With r2SCAN+rVV10 with HSE06 band edges, we obtain for a hexagonal AuSn(10-10) contact on tetragonal calcium hydride iodide (001) (remark: this method failed a lab check: a barrier's change between two metals on one substrate) an electron injection barrier of 1.42 eV and a hole injection barrier of 2.50 eV.
With r2SCAN, we obtain for Hf on In2AsP(001) an interfacial energy σ of -1.00 J/m2.
Calculations on P63/mmc C(0001) on Pbcm CaNb2O4(011) with r2SCAN+rVV10 yield a shortest interfacial contact distance of 2.38 angstrom and an interfacial dipole energy of 1.40 eV.
With r2SCAN+rVV10, we obtain for a film of lanthanum(111) on tantalum hemicarbide (01−12) (anti-CdI2 type) an ideal work of separation of 3.00 J/m2, a W_ad (capped at 2γ_metal) of 1.70 J/m2, a wetting angle θ of 0 deg and a film–substrate separation of 2.18 angstrom.
With r2SCAN+rVV10, we obtain for the monoclinic AlGa3N4(010) [wurtzite (11-20)]/orthorhombic TaVO5(100) interface an ideal work of separation of 0.751 J/m2, a shortest interfacial contact distance of 1.81 angstrom and an interfacial dipole energy of -0.764 eV.
With r2SCAN+rVV10, we obtain for the cubic gallium arsenide (100)/tetragonal strontium molybdate (001) interface an ideal work of separation of 0.809 J/m2, a shortest interfacial contact distance of 2.05 angstrom and an interfacial dipole energy of 0.760 eV.
Calculations on a titanium disilicide (010) [Cmcm] contact on orthorhombic tetraindium triselenide (100), lattice match 2 with r2SCAN+rVV10 with HSE06 band edges (remark: this method failed a lab check: a barrier's change between two metals on one substrate) yield an electron injection barrier of 0.171 eV and a hole injection barrier of 0.452 eV.
With r2SCAN+rVV10, we obtain for a film of cadmium(0001) on yttrium fluoride (010) (β-YF3 type) a film–substrate separation of 3.01 angstrom.
Calculations on the triclinic Nb2Se9(010)/hexagonal molybdenum disulfide (0001) interface with r2SCAN+rVV10 yield an ideal work of separation of 0.229 J/m2, a shortest interfacial contact distance of 3.27 angstrom and an interfacial dipole energy of -0.0738 eV.
With r2SCAN+rVV10, we obtain for P4/nmm TaMoN(001) on F-43m CdS(100) a shortest interfacial contact distance of 2.43 angstrom and an interfacial dipole energy of -0.950 eV.
With r2SCAN+rVV10, we obtain for the cubic niobium-germanium(111)/wurtz-stannite Cu2CdSiS4(010) interface (remark: this method failed a lab check: work of separation) an ideal work of separation of 2.17 J/m2.
With HSE06 with spin–orbit coupling, we obtain for an In0.4375Al0.5625As/In0.3125Al0.5625Ga0.125As heterostructure (substrate: InP(001)) a conduction band offset (In0.3125Al0.5625Ga0.125As relative to In0.4375Al0.5625As) of 0.00775 eV, a valence band offset (In0.4375Al0.5625As relative to In0.3125Al0.5625Ga0.125As) of -0.0590 eV, a calculated band gap E_g of In0.4375Al0.5625As of 1.53 eV and a calculated band gap E_g of In0.3125Al0.5625Ga0.125As of 1.48 eV.
Calculations on an orthorhombic nickel monosilicide (111) contact on rhombohedral Ba2PCl(0001) with r2SCAN+rVV10 with HSE06 band edges (remark: this method failed a lab check: a barrier's change between two metals on one substrate) yield an electron injection barrier of 1.44 eV and a hole injection barrier of 0.379 eV.
Calculations on Hf5ZnSn3 (P63/mcm) with r2SCAN yield a modulus of rigidity (G) of 76 GPa and a Young's modulus of 189 GPa.
Calculations on Cmcm Fe3Al2Si4(001) on Cmcm DyCl3(001) with r2SCAN+rVV10 yield a shortest interfacial contact distance of 2.27 angstrom and an interfacial dipole energy of -0.0579 eV.
Calculations on a tetragonal Ta3B2(100) contact on cubic lithium telluride (110) with r2SCAN+rVV10 with HSE06 band edges (remark: this method failed a lab check: a barrier's change between two metals on one substrate) yield an electron injection barrier of 1.03 eV and a hole injection barrier of 1.89 eV.
Calculations on the orthorhombic Bi2TeO6(010)/cubic argon(100) heterojunction with r2SCAN+rVV10 with HSE06 band edges yield a valence band offset (Bi2TeO6 relative to Ar) of 3.30 eV and a conduction band offset (Bi2TeO6 relative to Ar) of -4.15 eV.
With r2SCAN+rVV10 with HSE06 band edges, we obtain for the cubic zinc selenide (111)A/TiSi2-type RuAl2(001) heterojunction a valence band offset (ZnSe relative to RuAl2) of -0.717 eV and a conduction band offset (ZnSe relative to RuAl2) of 1.03 eV.
With r2SCAN+rVV10 with HSE06 band edges, we obtain for P-6m2 WC(11-20) on Pmn21 Cu2MgSiSe4(010) (remark: this method failed a lab check: a barrier's change between two metals on one substrate) an electron injection barrier of 1.36 eV and a hole injection barrier of 0.759 eV.
With r2SCAN+rVV10 with HSE06 band edges, we obtain for an orthorhombic FeAl3Si2(001) contact on defect chalcopyrite zinc indium telluride (100) (remark: this method failed a lab check: a barrier's change between two metals on one substrate) an electron injection barrier of 0.874 eV and a hole injection barrier of 0.572 eV.
With r2SCAN, we obtain for hexagonal ScFeGe(20-21) (P-62m) a surface formation energy of 1.60 J/m2.
Calculations on the hexagonal vanadium aluminum carbide (0001)/MAX-phase V2GaC(0001) interface with r2SCAN+rVV10 yield an ideal work of separation of 6.09 J/m2, a shortest interfacial contact distance of 2.77 angstrom and a Φ(V2AlC) − Φ(V2GaC) of -0.00439 eV.
Calculations on the half-Heusler lithium zinc phosphide (110)/pyroxene-type BiGaO3(001) interface with r2SCAN+rVV10 yield an ideal work of separation of 1.04 J/m2, a shortest interfacial contact distance of 1.85 angstrom and an interfacial dipole energy of -0.293 eV.
With r2SCAN+rVV10, we obtain for a film of cobalt(0001) on TiO2-terminated strontium titanate (001) (cubic perovskite type) a film–substrate separation of 1.86 angstrom.
Calculations on the orthorhombic lead zirconate (011)/titanium dioxide (100) [P4_2/mnm] heterojunction with r2SCAN+rVV10 with HSE06 band edges yield a valence band offset (PbZrO3 relative to TiO2) of 0.827 eV and a conduction band offset (PbZrO3 relative to TiO2) of 0.986 eV.
With r2SCAN+rVV10, we obtain for the fcc nickel(100)/β-W(100) interface an ideal work of separation of 6.09 J/m2, a shortest interfacial contact distance of 2.38 angstrom and a Φ(Ni) − Φ(W) of -0.142 eV.
With r2SCAN+rVV10, we obtain for the antifluorite magnesium silicide (110)/tetragonal Ba2ZnN2(110) interface an ideal work of separation of 0.865 J/m2, a shortest interfacial contact distance of 2.21 angstrom and an interfacial dipole energy of 1.88 eV.
Calculations on the rock-salt magnesium oxide (100)/hexagonal silver cobalt oxide (10-10) heterojunction with r2SCAN+rVV10 with HSE06 band edges yield a valence band offset (MgO relative to AgCoO2) of -0.680 eV and a conduction band offset (MgO relative to AgCoO2) of 3.22 eV.
With r2SCAN+rVV10, we obtain for the antifluorite sodium oxide (111)/hexagonal tungsten diselenide (0001) interface an ideal work of separation of 0.319 J/m2, a shortest interfacial contact distance of 3.06 angstrom and an interfacial dipole energy of -1.04 eV.
With HSE06 with r2SCAN's spin-orbit shift, we obtain for 1L-WSTe/1L-Mo0.25W0.75Se2 a calculated band gap E_g of Mo0.25W0.75Se2 of 1.74 eV and a calculated band gap E_g of WSTe of 1.65 eV.
With r2SCAN+rVV10 with HSE06 band edges, we obtain for the cubic zinc selenide (110)/half-Heusler lithium zinc phosphide (110) heterojunction a valence band offset (ZnSe relative to LiZnP) of -0.911 eV and a conduction band offset (ZnSe relative to LiZnP) of -0.422 eV.
With r2SCAN+rVV10, we obtain for I4/mmm In(101) on P6/mmm MgB2(10-11) an ideal work of separation of 1.44 J/m2, a shortest interfacial contact distance of 2.40 angstrom and a Φ(In) − Φ(MgB2) of 0.425 eV.